DFT results

We ran DFT (r2SCAN) on a Zn atom (bonded to 4 O; 3.28 Å from the defect) at an O vacancy (charge 0; the missing O was bonded to 1 Ga and 2 Zn; nearest metals Zn at 1.7 Å, Ga at 1.9 Å, Zn at 2.5 Å, Zn at 3.3 Å and Ga at 3.8 Å) in low-density a-InGaZnO$_{4}$ (ρ = 5.53 g/cm³) (remark: such values missed their lab check; a learned potential made the glass; it may ionize in a larger cell) and found that its C_Q(⁶⁷Zn) is 30.0 MHz and its EFG asymmetry parameter η is 0.60.

When Lu-doped wurtzite GaN with Lu on 8.33% of cation sites ((0001) film at -2% biaxial strain, one quasi-random Ga44Lu4N48 cell, single domain) is calculated with DFT (r2SCAN) (remark: not checked against measurements), the elastic modulus C11 is 356 GPa, the elastic modulus C12 is 158 GPa, the elastic modulus C13 is 115 GPa, the elastic modulus C33 is 381 GPa and the elastic modulus C44 is 83 GPa.

We ran CCSD(T)//ωB97X-D3(BJ) on the gas-phase dissociative ionization e⁻ + SiH2(PH3) → SiH2⁺ + PH3 + 2 e⁻ (remark: not checked against measurements) and found that its thermochemical onset at 0 K is 10.04 eV.

We ran HSE06 ΔSCF on r2SCAN+rVV10 geometries on a C atom (bonded to H and 3 C; one of 3 alike) of gaseous tris(isopropylcyclopentadienyl)lanthanum (La(iPrCp)3) (isolated molecule) (remark: its lab check passed, but lacked some of these elements) and found that its vacuum-referenced C 1s core-level binding energy calibrated against one experimental peak is 290.62 eV and its ΔBE(C 1s) vs. gas-phase CH$_{4}$ (reference C bonded to 4 H) is -0.22 eV.